First-principles data

formula  symmetry  functional  result
BaMg5In7  Imm2  r2SCAN  interband ε2 (3 eV) 9.4; interband ε2 (5 eV) 1.8
FeNiP  I-4m2  r2SCAN  interband ε2 (0.5 eV) 40; interband ε2 (0.75 eV) 55; interband ε2 (1 eV) 43; interband ε2 (1.25 eV) 32; interband ε2 (1.5 eV) 30; interband ε2 (2 eV) 21
ordered SrPd2Ge0.5Si1.5  P-4m2, tetragonal  r2SCAN  interband ε2 (0.5 eV) 43; interband ε2 (0.75 eV) 62; interband ε2 (1 eV) 39; interband ε2 (1.25 eV) 28; interband ε2 (1.5 eV) 21; interband ε2 (2 eV) 9.3
Ti3Ni2Ir2  C2/m, monoclinic  r2SCAN  interband ε2 (3 eV) 25; interband ε2 (5 eV) 11
V3WCr2  P4/mmm, tetragonal  r2SCAN  interband ε2 (0.5 eV) 75; interband ε2 (0.75 eV) 33; interband ε2 (1 eV) 24; interband ε2 (1.25 eV) 19; interband ε2 (1.5 eV) 25; interband ε2 (2 eV) 29
ScRhGaAl4  P4/mmm, tetragonal  r2SCAN  interband ε2 (0.5 eV) 25; interband ε2 (0.75 eV) 20; interband ε2 (1 eV) 17; interband ε2 (1.25 eV) 17; interband ε2 (1.5 eV) 19; interband ε2 (2 eV) 21
Ca2MgAu2In3  Cm  r2SCAN  interband ε2 (0.5 eV) 55; interband ε2 (0.75 eV) 36; interband ε2 (1 eV) 30; interband ε2 (1.25 eV) 26; interband ε2 (1.5 eV) 22; interband ε2 (2 eV) 23
HfZr2C3  C2/m, monoclinic  r2SCAN  interband ε2 (3 eV) 10; interband ε2 (5 eV) 9.8
BaAg2AsSe4  I222, orthorhombic  r2SCAN+rVV10  interband ε2 (0.5 eV) 0.38; interband ε2 (0.75 eV) 1.1; interband ε2 (1 eV) 1.6; interband ε2 (1.25 eV) 3.5; interband ε2 (1.5 eV) 3.9; interband ε2 (2 eV) 9.0
ErNi2B2  C2/c, monoclinic  r2SCAN  interband ε2 (3 eV) 11; interband ε2 (5 eV) 6.2
AgGaAl4  P21/m  r2SCAN  interband ε2 (3 eV) 11; interband ε2 (5 eV) 2.0
Th2Hg3Sn3  Pmmm, orthorhombic  r2SCAN  interband ε2 (0.5 eV) 124; interband ε2 (0.75 eV) 69; interband ε2 (1 eV) 45; interband ε2 (1.25 eV) 30; interband ε2 (1.5 eV) 23; interband ε2 (2 eV) 17